DFT results

When MnSn2S4 (Imma, no. 74) is calculated with DFT (r2SCAN), the J_s is 0.32 T and the degree of spin polarisation at the Fermi energy is 29 %.